Calculated properties

| formula | symmetry | case | theory | remark | result | measured |
|---|---|---|---|---|---|---|
| Ga2SeS | - | atomically thin sheet, bilayer, 180° twist, S on top of Ga | HSE06@PBE | - | theoretical band gap 2.50 eV | - |
| ScAlO3 | Pm-3m | - | PBEsol | - | highest zone-centre vibration of the computed cell 880.1 cm⁻¹; Poisson's ratio (Hill average) 0.236; longitudinal speed of sound in a polycrystal 9.756 km/s; transverse speed of sound in a polycrystal 5.737 km/s; elastic Debye temperature 896.3 K | ScAlO3 (perovskite, Pnma): longitudinal speed of sound 10.08 km/s (isotropic aggregate value), transverse speed of sound 5.72 km/s (isotropic aggregate) |
| TlRbYb2S2Se2 | R3m, no. 160 | m/n superlattice, m = 2, n = 2 | PBEsol | - | volume 26.3 Å³/atom | - |
| Sb2SeTe2 | - | atomically thin sheet, two monolayers in the same orientation, tellurium above selenium | PBE+D3 | - | theoretical band gap 0.35 eV | - |
| SiGeN2O | Cm, no. 8 | m/n superlattice, m = 1, n = 1 | PBE | - | mean distance from Si to its 4 nearest neighbours 1.724 Å; mean distance from Ge to its 4 nearest neighbours 1.838 Å | - |
| A15 Nb3Sb | - | - | PBE | - | formation energy -0.29 eV/atom | - |
| MnS2 | - | atomically thin sheet, parallel-stacked bilayer, S on top of S | r2SCAN | - | largest spin moment on one atom 2.926 μB | - |
| SbAsS2I2 | P21/m | 2 + 2 superlattice | PET-OMat-S+D3(BJ) (machine-learned potential) | - | volume 27.9 Å³/atom | - |
| KGeSb | P6_3mc, no. 186 | - | LDA | - | shear modulus (Hill average) 18.44 GPa; Young's modulus (Hill average) 46.04 GPa; elastic constant C11 60.27 GPa; elastic constant C12 18.65 GPa; elastic constant C13 18.41 GPa; elastic constant C33 45.57 GPa | - |
| CrMoNi6 | Pmm2 | 1 + 1 superlattice | PBE | - | formation energy -0.05 eV/atom | - |
| InSbSeTe2 | - | sheet | LDA | doubtful | electron affinity 5.11 eV | - |
| PtFe2B3 | Cmcm, no. 63 | - | PBE | not the ground state; doubtful: the average over energy may be far from the value at the Fermi level itself, and can even change the other way | density of states within about 0.4 eV of the Fermi level 0.567 states/eV per atom; spin polarisation near the Fermi level -29.67 % | - |